YInAl$_2$O$_6$ (space group R32); PBE; enthalpy of formation: -2.70 eV/atom